crystal  system  theory  remark  result
the gas-phase ligand exchange SiHCl2CH3 + Al(CH3)3 → SiCl2(CH3)2 + AlH(CH3)2  -  PW6B95-D3(BJ)//ωB97X-D3(BJ)  not checked against measurements  ΔH_rxn at 298 K -13.0 kJ/mol
bond-switching model of amorphous SiO2 at normal density  one Xe atom, at one cell's bottleneck, in a ring of 10 Si and 10 O atoms, centred 2.56 Å from the nearest atom of the undisturbed glass, closest contact Xe to O 2.92 Å  r²SCAN+rVV10  the glass is a bond-switching model  length of the diffusive jump over the energy barrier 7.0 Å; maximum net host-atom displacement Δr_max for the jump 0.3 Å; energy barrier for that single jump from its higher-energy side at coarser settings 0.99 eV; barrier height of that single hop above the lower of its two minima, at coarser numerical settings 1.20 eV
[Ce(C3H3O4)(H2O)7]³⁺ dissolved in water  tricapped trigonal prismatic, singlet, ligand bound by 2 carboxyl O, protonated at carboxyl O; ligand, in any protonation state: malonate  ωB97M-V/SMD//B3LYP-D4 with 12 explicit outer waters  -  net IAO charge on the outer-sphere waters 0.92 e
HCOOH* → HCOO* + H* on Ru(0001) at a precoverage of 1.3 COD per nm²  1.59 nm² cell, cod: 1,5-cyclooctadiene  RPBE//rev-vdW-DF2  not checked against measurements  ΔE_rxn (species adsorbed separately) -1.01 eV
amorphous indium-gallium oxide (3:1 In:Ga)  In atom (bonded to 5 O at 2.07 to 2.26 Å) (the higher in coupling of 2 such), defect-free quenched configuration #8  r²SCAN with semicore states  such values missed their lab check, which had only other elements; a learned potential made the glass  QCC C_Q for In-115 224 MHz
Na adatom on bare MgO(100)  -  r²SCAN+rVV10  -  nearest-neighbor O distance at the lowest-energy site 2.45 Å; vertical distance above the outermost atom of the clean surface, at the minimum-energy site 2.56 Å; Bader charge at the lowest-energy site 0.22 e; adatom spin moment magnitude (Hirshfeld) at the preferred adsorption site 0.63 μ_B
CH3CH(ads) → CH3(ads) + CH(ads) on η2-phase CuAl(001), Al/Cu-terminated, Miller indices referred to axes b < c < a  -  rev-vdW-DF2  not checked against measurements  ΔE_rxn (species adsorbed separately) -0.01 eV
reaction Ir(CH2CHCHCH2)(Cp)* + O* → Ir(cyclo[CCHCHCHCH])(CH2CHCHCH2)* + OH* on Ir(100)  -  harmonic transition-state theory on RPBE//rev-vdW-DF2  -  log10 k_fwd (s⁻¹ per site, unit coverages) at 200 °C 9.7; log10 k_fwd (s⁻¹ per site, unit coverages) at 300 °C 10.1; log10 k_fwd (s⁻¹ per site, unit coverages) at 400 °C 10.5